Computed values

## isolated slab with 8 metal-atom layers built from bulk ferroelectric Pca21 HfO$_2$ in the (110) orientation, polar axis c, with 2 × (O replaced by 2 F) on each face per 36 Å² cell
r²SCAN+rVV10 results
remark: not checked against measurements
effective co-ordination number of cation layer 1, counting inwards from each face and averaging the two: 5.6
effective co-ordination number of cation layer 2, counting inwards from each face and averaging the two: 6.6
effective co-ordination number of cation layer 3, counting inwards from each face and averaging the two: 6.6
effective co-ordination number of cation layer 4, counting inwards from each face and averaging the two: 6.7

## isolated slab with 3 metal-atom layers built from bulk ferroelectric Pca21 Hf$_{0.5}$Zr$_{0.5}$O$_2$ in the (100) orientation, polar axis c, Hf and Zr in alternate planes, bare, faces named by its polarization as cut
r²SCAN+rVV10 results
remark: not checked against measurements; the film left that phase as it relaxed, and what it became depends on the search
effective coordination number in cation layer 1, counted from the positively polarized surface: 4.7
effective coordination number in cation layer 2, counted from the positively polarized surface: 5.5
effective coordination number in cation layer 3, counted from the positively polarized surface: 4.7

## substrate-free ZrO$_2$ film 12 cation layers thick, cut parallel to the (001) plane of the tetragonal P42/nmc crystal, indexed on a 3.6 × 3.6 × 5.2 Å cell, bare
r²SCAN+rVV10 results
remark: not checked against measurements
effective co-ordination number of cation layer 1, counting inwards from each face and averaging the two: 4.6
effective co-ordination number of cation layer 2, counting inwards from each face and averaging the two: 5.8
effective co-ordination number of cation layer 3, counting inwards from each face and averaging the two: 6.3
effective co-ordination number of cation layer 4, counting inwards from each face and averaging the two: 6.5
effective co-ordination number of cation layer 5, counting inwards from each face and averaging the two: 6.6
effective co-ordination number of cation layer 6, counting inwards from each face and averaging the two: 6.6

## isolated ZnO(10$\bar{1}$0) slab of 6 cation planes built from the P6_3mc wurtzite phase, 2×1 cell, with 2 H2O taken up on each face per 34 Å² cell
r²SCAN+rVV10 results
remark: not checked against measurements
effective co-ordination number of cation layer 1, counting inwards from each face and averaging the two: 4.0
effective co-ordination number of cation layer 2, counting inwards from each face and averaging the two: 4.0
effective co-ordination number of cation layer 3, counting inwards from each face and averaging the two: 4.0

## a free-standing (100) film of 6 cation layers cut from brookite (Pbca) TiO2, indexed on a 9.2 × 5.4 × 5.1 Å cell, with 3 HF taken up on each face per 28 Å² cell
r²SCAN+rVV10 results
remark: not checked against measurements
effective co-ordination number of cation layer 1, counting inwards from each face and averaging the two: 5.6
effective co-ordination number of cation layer 2, counting inwards from each face and averaging the two: 5.8
effective co-ordination number of cation layer 3, counting inwards from each face and averaging the two: 5.8

## a free-standing (10-10) film of 12 cation layers cut from α (corundum, R-3c) Al2O3, indexed on a 4.8 × 4.8 × 13.0 Å cell, at -2% biaxial strain, bare
r²SCAN+rVV10 results
remark: not checked against measurements
effective co-ordination number of cation layer 1, counting inwards from each face and averaging the two: 3.9
effective co-ordination number of cation layer 2, counting inwards from each face and averaging the two: 4.8
effective co-ordination number of cation layer 3, counting inwards from each face and averaging the two: 5.3
effective co-ordination number of cation layer 4, counting inwards from each face and averaging the two: 5.8
effective co-ordination number of cation layer 5, counting inwards from each face and averaging the two: 5.8
effective co-ordination number of cation layer 6, counting inwards from each face and averaging the two: 5.8

## isolated AlN(11$\bar{2}$0) slab of 10 cation planes built from the P6_3mc wurtzite phase, in-plane lattice relaxed, with areas as cut, bare
r²SCAN+rVV10 results
remark: not checked against measurements
effective co-ordination number of cation layer 1, counting inwards from each face and averaging the two: 3.0
effective co-ordination number of cation layer 2, counting inwards from each face and averaging the two: 4.0
effective co-ordination number of cation layer 3, counting inwards from each face and averaging the two: 4.0
effective co-ordination number of cation layer 4, counting inwards from each face and averaging the two: 4.0
effective co-ordination number of cation layer 5, counting inwards from each face and averaging the two: 4.0

## a free-standing (101) film of 6 cation layers cut from rutile (P42/mnm) GeO2, 2×1 cell, with 2 HCl taken up on each face per 46 Å² cell
r²SCAN+rVV10 results
remark: not checked against measurements
effective co-ordination number of cation layer 1, counting inwards from each face and averaging the two: 5.3
effective co-ordination number of cation layer 2, counting inwards from each face and averaging the two: 6.0
effective co-ordination number of cation layer 3, counting inwards from each face and averaging the two: 6.0